Simulation summary

According to PET-OMAD-S (machine-learned potential), tetragonal titanium(II) hydride (-0.8% equibiaxial strain in (001)) has a minimum optical phonon frequency ω_min at the Γ point (imaginary modes negative) of 1163 cm^-1. According to DFT-r2SCAN, ordered PbTi0.5Hf0.5O3 (P4/mmm) (at p = 8 GPa) has a computed electronic band gap of 2.0 eV. At the DFT-PBEsol level, TiPdNi2Si4 (Pm) (sheared by +1.8% between the [001] and [010] axes) shows an electronic DOS in a window of about ±0.2 eV centered on the Fermi energy of 0.574 states/eV per atom, an elastic strain energy of 0.678 meV atom⁻¹ and a shear stress σ_s of 0.879 GPa. According to DFT (LDA), Sc2Ge2S5 (P-3m1) has a single-crystal elastic constant C13 of 25.91 GPa, a single-crystal elastic constant C33 of 75.82 GPa and a single-crystal elastic constant C44 of 19.34 GPa.